Simulation summary

compound  space group  case  functional  remark  total magnetic moment per atom [Bohr magnetons per atom]  experiment
Bi1 Cr1 O4  No. 15  -  DFT-PBEsol  doubtful: it relaxed to a cell whose proportions differ from the given one's by over 8%  0.17  -
Al1 Cr1  No. 221  -  hybrid DFT (HSE06)  not the ground state  1.50  -
Na2 Ni1 O2  No. 164  -  EV93  -  0.27  -
Cd1 Co1 Pt4  No. 123  -  DFT-PBEsol  -  0.45  -
Ni2 Sc1 Zr1  No. 225  in the ScZrRu2 lattice  TM  -  0.00  -
L10 VRh  -  in the VPt lattice  DFT-PBEsol  -  0.00  -
In2 Mn1  No. 123  -  WC  -  0.92  -
Cu1 Gd1 O2  No. 194  (0001) plane strained biaxially by -3%, remaining dimensions unchanged  PBEsol+SOC  -  1.74  -
Bi1 Ni2 O7 P1  No. 8  in the Ni2VPO7 lattice  PBEsol+U  -  0.36  -
NbMn4In  F-43m  -  HSE12s  -  2.34  -
copper(II) metavanadate  No. 2  -  hybrid DFT (HSE06)  -  0.11  -
Cu3Au-type MnPt3  -  (110) plane strained biaxially by +1.6%, remaining dimensions unchanged  HLE17  -  1.25  unstrained MnPt3 (Cu3Au type, Pm-3m): saturation moment per atom 1.01 μB (0 K, ordered state)
Co1 Mo4 Nb6 Ru1  No. 139  -  hybrid DFT (HSE06)  -  0.12  -
diiron silicide  No. 164  under +2.25% shear between [0001] and [11-20]  SCAN+rVV10  doubtful  0.67  -
WVS3Te  P3m1  -  DFT (LDA)  -  0.08  -
Ba1 La1 O6 Ru1 Sr1  No. 146  uniaxial strain ε = +1.5% along [11-20]  SCAN0  not the ground state  0.30  -
Ba2 Mn1 O3  No. 71  in the Sr2MnO3 lattice  r2SCAN+rVV10  -  0.54  -
Mo1 Se2 Te6 V3  No. 156  in the W3MoSe2Te6 lattice  DFT (LDA)  -  0.11  -
ZrCo2Sb2  I4/mmm  -  SOGGA  -  0.21  -
L12 triiron aluminide  -  -  DFT-PBEsol  -  1.69  Fe3Al (Fm-3m): saturation moment per atom 1.3 μB
CoS  P4/nmm  -  DFT (r2SCAN)  -  0.27  -
Ba1 Cr1 O6 Sr1 Ta1  No. 216  -  DFT (r2SCAN)  not the ground state  0.30  -
Ba2 O6 Ru1 Zn1  No. 225  uniaxial strain ε = -1% along [111]  PBEsol+SOC  not the ground state  0.20  -
Fe2 Mn2 Ni1  No. 107  uniaxial strain ε = +0.5% along [001]  DFT (r2SCAN)  -  2.81  -
Ru3 Si1  No. 225  -  r2SCAN+SOC  -  0.76  -
ordered BaMnNiSb1.5As0.5  No. 5  -  hybrid DFT (HSE06)  -  1.00  -
RuNiPt2  Fm-3m  on the lattice of RuNiAl2  DFT-PBEsol  -  0.37  -
Ru2Cu  P-6m2  on the lattice of Ru2Rh  PBEsol+SOC  -  0.09  -
Co4 Rh1  No. 87  -  DFT-PBEsol  -  1.50  -
VGaF6  R-3  -  DFT (r2SCAN)  -  0.25  -
Fe1 La2 Li1 O6  No. 148  -  optPBE-vdW  not the ground state  0.30  -
ordered Fe2Ga2Si0.5Ge0.5  No. 12  -  DFT (r2SCAN)  not the ground state  0.80  -